* Pb5Se3Te2 (Immm): HSE06 hybrid DFT calculated band-gap energy 0.77 eV
* YVN₂ (P6₃/mmc), (112̄0) face, 6.1 Å thin film: r2SCAN meta-GGA calculated band-gap energy 0.00 eV
* Sc₄Rh₅In (P4/mmm), (110) face, 4.5 Å thin film: HSE06 hybrid DFT calculated band-gap energy 0.00 eV
* Ta₃W₂C₅ (Immm), (001) face, 15.5 Å thin film: HSE06 hybrid DFT calculated band-gap energy 0.00 eV
* YInGaN3, (100) film, about 11 Å thick (on the ordered crystal's own axes), with As for the outermost N: GGA-PBEsol calculated band-gap energy 0.00 eV
* Au₃CuIn (Pmmn), (100) face, 8.3 Å thin film: HISS calculated band-gap energy 0.00 eV
* SrThCl₆ (R3̄), (101̄0) face, 9.8 Å thin film: r2SCAN meta-GGA calculated band-gap energy 2.98 eV
* Sr₂Sb₂Te, (101)-oriented slab, ~12 Å thick, indexed on the ordered crystal's axes, outermost Sb replaced by Bi: HSE06 hybrid DFT calculated band-gap energy 0.52 eV
* TaMo2S3Se3 (Cm), sheet, 2 layers: HISS calculated band-gap energy 0.00 eV
* Mg₃Gd (Fm3̄m), (110) face, 7.7 Å thin film: PBEsol+U (remark: not the ground state) calculated band-gap energy 0.00 eV
* Ca₄ZrPd₅ (P4/mmm): r2SCAN meta-GGA calculated band-gap energy 0.00 eV
* Pb₂HgS₃ (C2/m), (100) face, 12.0 Å thin film: HISS+SOC calculated band-gap energy 1.87 eV